Simulation summary

Pd$_2$Ni$_3$Ir$_3$Si$_8$ (No. 8) by DFT-PBEsol => average nearest-neighbor distance around Ni (CN = 10) 2.549 angstrom, average nearest-neighbor distance around Ir (CN = 10) 2.597 angstrom